DFT results

crystal & space group & system & method & remark & result \\
\hline
Hf2ZnC & P6_3/mmc, #194 & - & r2SCAN & - & enthalpy of formation -0.64 eV per atom \\
AuCu6Ga & P-6m2, #187 & neutral copper-site vacancy (site 2 of 2), 24 atoms per supercell, pure elements as reference & SCAN & doubtful: it includes the strain energy of another functional's geometry & formation energy 0.90 eV \\
BaCu2Al3 & P6/mmm, #191 & neutral interstitial aluminum, 36 atoms per supercell, pure elements as reference & HSE06 & doubtful: it includes the strain energy of another functional's geometry & formation energy 1.80 eV \\
Hg3SSe2 & Cc, #9 & indium at the mercury position (site 3 of 3), substitution level 1/18 & LDA & doubtful & energy of substitution -0.38 eV \\
SrNiSi2 & P21/m & - & PBEsol & - & a 4.231 Å; unit-cell edge length b 4.005 Å; length of lattice vector c 8.656 Å; crystal density 4.727 g/cc; mean nearest-neighbour distance 2.521 Å; avg. distance from Si to its 3 NNs 2.377 Å \\
AgIn5 & I4/mcm, #140 & cadmium at the indium position (9-fold site), substitution level 1/20 & r²SCAN+SOC & - & D(E) averaged from about 0.4 eV below to about 0.4 eV above EF 0.336 states/eV per atom \\
BaRhIrSn2 & P4/nmm, #129 & - & PBEsol & - & bulk modulus B0 103 GPa \\
TaCo2 & Fd-3m, #227 & manganese at the tantalum position, with 12.5% manganese & PBEsol+DMFT & - & largest long-lived d-shell local moment in the paramagnetic state 2.865 μB; largest instantaneous d-electron local moment 3.210 μB \\